DFT results

formula	space group	case	method	remark	result
N on O's site in amorphous In-Ga-Zn oxide (In:Ga:Zn = 1:1:4)	-	at an O site originally bonded to Zn at 1.97 Å, Zn at 1.97 Å, In at 2.08 Å, In at 2.48 Å	HSE06	a learned potential made the glass; not checked against measurements, and a related check on crystals missed; one site in one model	(+/−) defect level above the top of the valence band 1.67 eV
beta-Si3N4	P6_3/m, no. 176	In on the Si site (InSi)	r²SCAN with HSE06 band edges + a polaron self-interaction correction	the host's gap may be too narrow; this method missed its lab check	(0/−) defect level above the top of the valence band 1.04 eV; (0/−) defect level below the bottom of the conduction band 4.73 eV
tetragonal rutile SnO2	-	Mo on the Sn site (MoSn)	r²SCAN with HSE06 band edges	less sure for a partly filled d or f shell; the host's gap may be too narrow	(2+/+) defect level above the top of the valence band 1.45 eV; (2+/+) defect level below the bottom of the conduction band 1.40 eV
zinc-blende SiGe	-	N on the Si site (NSi), an ordered alloy, net spin 1 μB at charge 0 and 0 μB at charge -1, in a metastable form at charge -1	DD-r²SCAN	the same atoms are lower as another defect	(0/−) defect level above the top of the valence band 0.81 eV; (0/−) defect level below the bottom of the conduction band 0.29 eV
K adatom defect in free-standing monolayer GaS	-	-	rev-vdW-DF2	a carrier spreads over the cell; such values missed their lab check	(+/0) defect level above the top of the valence band 2.04 eV; (+/0) defect level below the bottom of the conduction band 0.39 eV; defect level ε(+1/0) with respect to the vacuum level -4.41 eV; (0/−) defect level above the top of the valence band 2.46 eV; (0/−) defect level below the bottom of the conduction band -0.03 eV; defect level ε(0/-1) with respect to the vacuum level -3.98 eV
zinc-blende CdS	F-43m, no. 216	interstitial As atom (As(i))	HSE06	a lower state may be missing; this method missed its lab check	(+/0) defect level above the top of the valence band 1.55 eV; (+/0) defect level below the bottom of the conduction band 0.55 eV
4H-SiC	-	interstitial Ta atom (Ta(i)), net spin 1 μB at charge 0 and 0 μB at charge -1	HISS	this method missed its lab check	(0/−) defect level above the top of the valence band 3.21 eV; (0/−) defect level below the bottom of the conduction band 0.48 eV
anatase (TiO2)	-	Sc on the Ti site (ScTi)	DD-RSH-CAM	less sure for a partly filled d or f shell; this method missed its lab check	(3+/2+) defect level above the top of the valence band 1.11 eV; (3+/2+) defect level below the bottom of the conduction band 3.55 eV; (2+/0) defect level above the top of the valence band 1.48 eV; (2+/0) defect level below the bottom of the conduction band 3.18 eV; (0/−) defect level above the top of the valence band 1.55 eV; (0/−) defect level below the bottom of the conduction band 3.11 eV
bixbyite In2O3	Ia-3, no. 206	W on the In site (WIn), on the 24d site with 6 O neighbours at a mean 2.19 Å	HSE06	a lower state may be missing; spin-orbit coupling matters here, and is left out; less sure for a partly filled d or f shell; the host's gap may be too narrow	(3+/2+) defect level above the top of the valence band 2.41 eV; (3+/2+) defect level below the bottom of the conduction band 0.19 eV
corundum (Al2O3)	-	Al monovacancy (VAl), in its lowest form at each charge	HSE06	not checked against measurements	(−/2−) defect level above the top of the valence band 1.63 eV; dε(-1/-2)/dP, referenced to the VBM 4 meV/GPa; pressure derivative of the (-1/-2) level depth below the conduction-band minimum 48 meV/GPa
m-HfO2	-	interstitial Co atom (Co(i)), net spin 1 μB at charge +2 and 2 μB at charge +1	HISS	this method missed its lab check	(2+/+) defect level above the top of the valence band 3.65 eV; (2+/+) defect level below the bottom of the conduction band 2.92 eV
hexagonal La2O3	P-3m1	Er on La's site	r²SCAN with HSE06 band edges	r2SCAN misplaces the host's 4f levels; the carriers may be the host's own; a charge may not be stable; the host's gap may be too narrow; the carriers probably lie mostly on the host's atoms	(2+/0) defect level above the top of the valence band 0.84 eV; (2+/0) defect level below the bottom of the conduction band 4.44 eV
CaF2	Fm-3m	interstitial H next to interstitial H, in its lowest form at each charge	r2SCAN	the pair may not be bound; not checked against measurements	(2+/0) defect level above the top of the valence band 2.72 eV; dε(+2/0)/dP, referenced to the VBM -35 meV/GPa; pressure derivative of the (+2/0) level depth below the conduction-band minimum 102 meV/GPa
HfZrO4	Pc, no. 7	vacancy-vacancy pair (VO–VO), an ordered alloy, in its lowest form at each charge	DD-r²SCAN	its two charges lie on unlike sites or axes; not checked against measurements	(0/2−) defect level above the top of the valence band 5.39 eV; dε(0/-2)/dP, referenced to the VBM 13 meV/GPa; pressure derivative of the (0/-2) level depth below the conduction-band minimum 1 meV/GPa
Ti adatom defect in free-standing monolayer GaSe	-	-	dielectric-dependent range-separated hybrid r²SCAN	the same atoms are lower as another defect; such values missed their lab check	(+/0) defect level above the top of the valence band 1.77 eV; (+/0) defect level below the bottom of the conduction band 1.96 eV; defect level ε(+1/0) with respect to the vacuum level -5.02 eV; (0/−) defect level above the top of the valence band 2.72 eV; (0/−) defect level below the bottom of the conduction band 1.02 eV; defect level ε(0/-1) with respect to the vacuum level -4.08 eV
free-standing 2H-WSe2 monolayer with W at the Se site	-	-	HSE06	such values missed their lab check	(0/−) defect level above the top of the valence band 1.55 eV; (0/−) defect level below the bottom of the conduction band 0.52 eV; defect level ε(0/-1) with respect to the vacuum level -3.92 eV
C	Fd-3m, no. 227	substitutional Be atom (BeC), in its lowest form at each charge	DD-r²SCAN	-	(−/2−) defect level above the top of the valence band 2.39 eV; dε(-1/-2)/dP, referenced to the VBM -1 meV/GPa; pressure derivative of the (-1/-2) level depth below the conduction-band minimum 6 meV/GPa
wurtzite GaN	P6_3mc, no. 186	Co on the Ga site (CoGa)	HSE06	less sure for a partly filled d or f shell; a charge may not be stable; the host's gap may be too narrow; this method missed its lab check	(+/0) defect level above the top of the valence band 0.10 eV; (+/0) defect level below the bottom of the conduction band 3.11 eV
tetragonal BaTiO3	P4mm	interstitial Mo	r²SCAN with HSE06 band edges	the perfect host is probably unstable at 0 K; a lower state may be missing; less sure for a partly filled d or f shell; an unsure finite-size correction; the host's gap is unsure	(6+/5+) defect level above the top of the valence band 1.59 eV; (6+/5+) defect level below the bottom of the conduction band 1.72 eV
low quartz (SiO2)	-	O monovacancy (VO), net spin 0 μB at charge +2 and 1 μB at charge +1	HSE06	one charge is never the lowest (negative U)	(2+/+) defect level above the top of the valence band 3.29 eV; (2+/+) defect level below the bottom of the conduction band 4.53 eV
zinc-blende GaSb	F-43m, no. 216	Mn on the Ga site (MnGa)	HSE06	an unsure finite-size correction; spin-orbit coupling matters here, and is left out; may be too deep; less sure for a partly filled d or f shell; this method missed its lab check	(0/−) defect level above the top of the valence band 0.10 eV; (0/−) defect level below the bottom of the conduction band 0.78 eV
interstitial Fe inside the layer in free-standing monolayer 1T-SnS2	-	-	r²SCAN+rVV10 with spin–orbit coupling	the same atoms are lower as another defect; such values missed their lab check	(+/0) defect level above the top of the valence band 1.29 eV; (+/0) defect level below the bottom of the conduction band 0.67 eV; defect level ε(+1/0) with respect to the vacuum level -5.82 eV
2H-MoSe2	P63/mmc	interstitial Na	HSE06 + a hydrogenic model with r²SCAN's band mass	a lower state may be missing; this method missed its lab check	(+/0) defect level above the top of the valence band 1.36 eV; (+/0) defect level below the bottom of the conduction band 0.05 eV
free-standing 2H-MoS2 monolayer with P at the S site	-	-	r²SCAN+rVV10	such values missed their lab check	(+/0) defect level above the top of the valence band -0.33 eV; (+/0) defect level below the bottom of the conduction band 2.10 eV; defect level ε(+1/0) with respect to the vacuum level -6.49 eV; (0/−) defect level above the top of the valence band 0.59 eV; (0/−) defect level below the bottom of the conduction band 1.17 eV; defect level ε(0/-1) with respect to the vacuum level -5.57 eV
monoclinic ZrO2	P21/c	Cr on Zr's site, in its lowest form at each charge	r2SCAN	not checked against measurements	(−/2−) defect level above the top of the valence band 3.97 eV; dε(-1/-2)/dP, referenced to the VBM 35 meV/GPa; pressure derivative of the (-1/-2) level depth below the conduction-band minimum -34 meV/GPa
cubic Y2O3	Ia-3	Pd on Y's site, on the 8a site with 6 O neighbours at a mean 2.28 Å	r²SCAN with HSE06 band edges	less sure for a partly filled d or f shell; the host's gap may be too narrow	(+/0) defect level above the top of the valence band 2.40 eV; (+/0) defect level below the bottom of the conduction band 3.25 eV; (0/−) defect level above the top of the valence band 2.69 eV; (0/−) defect level below the bottom of the conduction band 2.96 eV
Pt atom at an interstitial site inside a suspended 1T-PtS2 monolayer	-	-	r²SCAN+rVV10 with spin–orbit coupling	the same atoms are lower as another defect; such values missed their lab check	(+/0) defect level above the top of the valence band 0.39 eV; (+/0) defect level below the bottom of the conduction band 1.63 eV; defect level ε(+1/0) with respect to the vacuum level -6.21 eV; (0/−) defect level above the top of the valence band 1.63 eV; (0/−) defect level below the bottom of the conduction band 0.39 eV; defect level ε(0/-1) with respect to the vacuum level -4.97 eV
cubic BAs	F-43m, no. 216	interstitial F atom (F(i))	HSE06	a lower state may be missing; this method missed its lab check	(+/0) defect level above the top of the valence band 0.77 eV; (+/0) defect level below the bottom of the conduction band 1.06 eV; (0/−) defect level above the top of the valence band 1.06 eV; (0/−) defect level below the bottom of the conduction band 0.77 eV
a vacancy of Si in free-standing monolayer MoSi2N4	-	-	r²SCAN+rVV10	an unsure charge correction; such values missed their lab check	(−/2−) defect level above the top of the valence band 1.01 eV; (−/2−) defect level below the bottom of the conduction band 0.90 eV; defect level ε(-1/-2) with respect to the vacuum level -4.47 eV
nitrogen incorporated in place of oxygen in an amorphous In-Ga-O network (In-to-Ga ratio of 1 to 2)	-	at an O site originally bonded to Ga at 1.84 Å, In at 2.11 Å, In at 2.19 Å	HSE06	a learned potential made the glass; not checked against measurements, and a related check on crystals missed; one site in one model; includes a lasting rearrangement of the glass	(+/−) defect level above the top of the valence band 2.15 eV
diamond-cubic Ge	Fd-3m	interstitial N	HSE06 + a hydrogenic model with r²SCAN's band mass	an unsure finite-size correction; a lower state may be missing; spin-orbit coupling matters here, and is left out; this method missed its lab check	(0/−) defect level above the top of the valence band 0.01 eV; (0/−) defect level below the bottom of the conduction band 0.75 eV
B4C	Cm, no. 8	interstitial W atom (W(i))	r²SCAN with HSE06 band edges	a lower state may be missing; spin-orbit coupling matters here, and is left out; less sure for a partly filled d or f shell; the host's gap may be too narrow	(0/−) defect level above the top of the valence band 2.72 eV; (0/−) defect level below the bottom of the conduction band 1.08 eV; (−/2−) defect level above the top of the valence band 3.18 eV; (−/2−) defect level below the bottom of the conduction band 0.62 eV